First-principles data

| Compound | Space group | System | Functional | Remark | Result |
|---|---|---|---|---|---|
| CuAuSe$_4$ | P2$_1$/m | p-type conduction | r²SCAN + SOC | The undoped crystal's own electrons and holes change the coefficient by 10 μV/K or more up to 10¹⁹ per cm³ at 300 K, up to 10²⁰ at 600 K and up to 10²⁰ at 900 K, and the second set's often at heavier doping and lower temperature too. Those values, of which some even have their sign reversed, hang on the gap, and on giving electrons and holes the same relaxation time. r2SCAN usually makes a gap too narrow. HSE06 gives these bands a gap of 0.52 eV | highest power factor over relaxation time (900 K) 31 ×10¹⁰ W/(m K² s) |
| CdIn4P4S | R3m | holes | r²SCAN + SOC | The undoped crystal's own electrons and holes change the coefficient by 10 μV/K or more up to 10¹⁸ per cm³ at 900 K, and the second set's often at heavier doping and lower temperature too. Those values hang on the gap, and on giving electrons and holes the same relaxation time. r2SCAN usually makes a gap too narrow. HSE06 gives these bands a gap of 1.28 eV | highest power factor over relaxation time (with a coefficient of at least 100 microvolt per K, 600 K) 13 ×10¹⁰ W/(m K² s) |